oxidative addition of the H$_3$Si–SiH$_3$ bond to B(NH$_2$)
functional: OrbMol (a learned potential, on PBE0 structures)
barrier to insertion: 31.08 kJ/mol
net energy change from reactants to products: -253.01 kJ/mol
singlet–triplet splitting of the attacking species: 214.69 kJ/mol

Cu Σ11(113) GB with B and H co-segregated to interstitial sites 1 and 2 respectively
functional: LDA (CP2K, unrelaxed, minimal basis)
specific resistance γ$_R$: 0.9755 fΩ m²

Σ17(410) Mo GB (variant 2) with C_Mo at the site of small atomic volume
functional: PET-MAD (a learned potential)
segregation energy per point defect: -2.58 eV
grain boundary energy per unit area: 1.06 J/m2
excess volume ΔV/A: 0.261 angstrom

a Σ11(113) grain boundary in Cu with C in hole 1, in a 4-fold cell
functional: LDA (SIESTA, unrelaxed, minimal basis)
specific resistance γ$_R$: 0.3719 fΩ m²

Σ27(115) grain boundary in Ir, second form, with its tight atom taken out
functional: PET-MAD (a learned potential)
segregation energy per point defect: -1.06 eV
grain boundary energy per unit area: 1.97 J/m2
excess volume ΔV/A: 0.352 angstrom

a Σ9(114) grain boundary in W with Si for its roomy atom
functional: PET-MAD (a learned potential)
segregation energy per point defect: -1.50 eV
excess volume ΔV/A: 0.814 angstrom

P-doped a-Ti$_{0.50}$(Si,Ge)0.50/Si$_{0.5}$Ge$_{0.5}$ contact sample 11 (dopant on Si site 1, plane 1, coordination: 2 Ge + 2 Si)
functional: r2SCAN (VASP, relaxed)
dopant segregation energy referenced to the bulk: -0.534 eV
ΔΦ$_{Bn}$: -0.305 eV
added volume ΔV from the dopant: -0.603 Å³

O hopping along Ge(for Si⁴⁺)-BH(for O)-Si⁴⁺ in amorphous SiO2, model C (across 46: Si-O-Si 162°)
functional: PET-MAD (a learned potential)
form. energy w.r.t. the atom in c-Si: 0.724 eV
energy after the jump minus energy before: -1.71 eV

Pb hopping along Si⁰-Sn(for Si²⁺)-O at a rough Si(001)/SiO2 interface (entry 7: Si-Si 2.40 Å, Si-O-Si 132°) at +3.0% strain
functional: DFT-HSE06
form. energy w.r.t. the atom in c-Si: 0.874 eV
energy after the jump minus energy before: -0.945 eV

P-on-Si defect in atomic layer 3 (site 1, next to 4 Si atoms) of the Si/amorphous Co$_{0.50}$Si$_{0.50}$ junction, sample 3
functional: a tunnelling model on r2SCAN (VASP, relaxed, k points: 4)
log₁₀ of the contact resistance-area product in Ω·cm²: -9.41

In for Ge in plane 3 (site 3, with 2 Ge and 2 Si as neighbours) at a contact of amorphous Ti0.50(Si,Ge)0.50 on Si0.5Ge0.5, sample 3
functional: r2SCAN (VASP, relaxed)
dopant segregation energy referenced to the bulk: -0.336 eV
ΔΦ$_{Bn}$: 0.226 eV
added volume ΔV from the dopant: -1.04 Å³

Si-site As at the junction of amorphous Ti$_{0.50}$Si$_{0.50}$ with Si (sample no. 15, layer 2, site no. 4, local environment: 1 Ti, 4 Si)
functional: PET-MAD (a learned potential, unrelaxed)
dopant segregation energy referenced to the bulk: 0.16 eV